{"formula": "anatase-type TaNO", "xc": "r2SCAN", "lowest optical-branch frequency at the BZ center (negative for an imaginary mode) [1/cm]": 101.1}
{"formula": "YTiIr2", "sg": "No. 123", "xc": "PBEsol", "remark": "without LO-TO splitting", "maximum zone-center phonon frequency (no LO-TO splitting) [1/cm]": 308}
{"formula": "Li2La4Pd3Pt3", "sg": "No. 139", "xc": "PBEsol", "density of electronic states g(E) within roughly 0.4 eV on either side of the Fermi level [states/eV per atom]": 0.405}
{"formula": "TiGaB", "sg": "No. 187", "xc": "HSE06", "B_0 [GPa]": 171}
{"formula": "HfRu2B2", "sg": "I4/mmm", "xc": "MACE-MPA-0 (machine-learned potential)", "lowest optical-branch frequency at the BZ center (negative for an imaginary mode) [1/cm]": 93.78}
{"formula": "YMn2Pb2", "sg": "I4/mmm", "xc": "LDA", "remark": "not the ground state", "magnetization M [μ_B/atom]": 0.87}
{"formula": "MnNi2Ga", "sg": "No. 123", "xc": "PBEsol", "remark": "without LO-TO splitting", "maximum zone-center phonon frequency (no LO-TO splitting) [1/cm]": 280}
{"formula": "ZrTi3N2", "sg": "No. 38", "xc": "PBEsol", "remark": "without LO-TO splitting", "maximum zone-center phonon frequency (no LO-TO splitting) [1/cm]": 621}
{"formula": "LuGaSe2", "sg": "No. 6", "xc": "PBEsol+SOC", "remark": "doubtful: the gap is so narrow that the bands may be crossed or inverted", "calculated minimum direct energy gap [eV]": 0.272}
{"formula": "HfVGe", "sg": "P4/nmm", "xc": "PET-OMat-S (machine-learned potential)", "ΔE_f [eV atom⁻¹]": -0.62}
{"formula": "Ir2Ni", "sg": "P-3m1", "case": "+2% uniaxial strain along [11-20]", "xc": "HISS", "magnetization M [μ_B/atom]": 0.34}
{"formula": "Y4RuCu3", "sg": "P4/mmm", "xc": "HSE06", "ΔE_f [eV atom⁻¹]": -0.33}